Simulation summary

[r2SCAN+D3(BJ)+SOC] Hg2ZnS3 in Cmc21, (010) surface, 10.5 Å film: IP = 5.86 eV
[DFT-r2SCAN] PtOF₂, ultrathin sheet: IP = 9.31 eV
[r2SCAN+D3(BJ)] (001) BiGaO₃ surface in Pnma, 10.8 Å film (remark: doubtful: the cells may differ in a second way, such as a distortion that only some of them made, so their differences needn't come from the stated change): IP = 4.99 eV
[HISS] MgTi4O8 in F-43m, (001) surface, 4.2 Å film: IP = 3.04 eV
[HSEsol] (100) LaAuO₃ surface in P2₁/m, 15.3 Å film: IP = 5.25 eV
[r2SCAN-L] ordered W₀.₅Mo₀.₅S₂, ultrathin sheet: IP = 5.85 eV
[DFT-r2SCAN] (010) ordered In₀.₂Al₀.₈As₀.₆Sb₀.₄ surface in Imm2, 8.4 Å film: IP = 5.13 eV
[EV93] ZrF₄ (zirconium fluoride) in Ccce, ultrathin sheet, 2 layers: IP = 9.34 eV
[HSE12] (112̄0) Tl₂MnSnCl₆ surface in R3̄, 14.8 Å film (remark: not the ground state): IP = 6.68 eV
[DFT-r2SCAN] (112̄0) CsSrSbBr₆ surface in P312, 11.4 Å film (remark: doubtful: the cells may differ in a second way, such as a distortion that only some of them made, so their differences needn't come from the stated change): IP = 6.62 eV
[BEEF-vdW] HgZn3STe3 in P3m1, (11-20) surface, 10.6 Å film: IP = 5.30 eV
[DFT (LDA)] (010) BiIn₂GaS₆ surface in P2₁/m, 7.6 Å film: IP = 6.23 eV